DFT results

| compound | space group | case | functional | average volume per atom [A^3/atom] |
|---|---|---|---|---|
| Mn₃Ni₆InGa₂ | P-3m1, No. 164 | (0001) biaxial strain, ε = +2.4% | r2SCAN meta-GGA | 13.0 |